Calculated properties

PdPtSi₂ (#9); PBE; E_form -0.60 eV per atom
Ga₃Ge₂ (#127); r²SCAN (remark: doubtful); avg. 1NN shell distance (Ga site) 2.849 angstrom
Cl₂N₂NbSb (#160); r2SCAN+rVV10; V/N 17.6 Å³ per atom
L12 Pt₃Zn (#221), +1% uniaxial strain along [001]; MACE-MPA-0 (machine-learned potential); E_strain 0.532 meV per atom; stress along the uniaxial loading direction (positive for tension) 1.142 GPa
GeLi₂O₆W (#83); PBEsol; E_form -1.98 eV per atom
AlAsB₅N₅ (#8); GFN1-xTB (tight binding); V/N 11.7 Å³ per atom
Ni₃P₈Ti₄ (#115), -0.8% biaxial strain in the (001) plane; PBE; out-of-plane strain ε⊥ for the (001) orientation 0.784 %
InGa2AlSb4 (Pmm2); PET-OMAD-S (machine-learned potential); V/N 30.1 Å³ per atom
O₁₂Te₃W (#6), on the lattice of WMo3O12; rev-vdW-DF2; mean nearest-neighbour distance 1.880 angstrom; average nearest-neighbor distance at the 5-coordinate Te site 1.959 angstrom
BrClK₂ (#12); PBEsol; V/N 32.8 Å³ per atom
wurtzite GeSi (#186); r²SCAN; cell parameter a 3.903 angstrom; length of lattice vector c 6.452 angstrom; mass density 3.929 g/cm3; mean nearest-neighbour distance 2.396 angstrom
Br₃Cs₂Ge₂I₃ (#47), at 1.5 GPa; PBE; V/N 37.0 Å³ per atom
zinc-blende AlP (#216), -2% biaxial strain in the (110) plane; PET-OMat-S (machine-learned potential); V/N 20.3 Å³ per atom
BiSbSe3, sheet; PBE (remark: doubtful: it includes the strain energy of another functional's geometry); E_form -0.30 eV per atom
Al₃Ga₂InSb₆ (#6); HSE06@PBE; calculated min. direct gap 1.116 eV
Bi₂O₇Ru₂ (#227), -1% biaxial strain in the (110) plane; MACE-MPA-0+D3(BJ) (machine-learned potential); V/N 12.5 Å³ per atom